Calculated properties

| crystal | space group | functional | average volume per atom [Å3/atom] |
|---|---|---|---|
| ordered CsRhSe₁.₅S₀.₅ | Cm, #8 | DFT (PBEsol) | 23.8 |
| ordered Al₀.₅Ga₀.₅P₀.₂₅As₀.₅Sb₀.₂₅ | P1, #1 | r2SCAN meta-GGA | 23.6 |
| Ti₂ZrNi₄Si₄ | Immm, #71 | r²SCAN+rVV10 | 13.1 |
| Ag₂HgGeTeSSe₂ | P1, #1 | DFT (PBEsol) | 26.1 |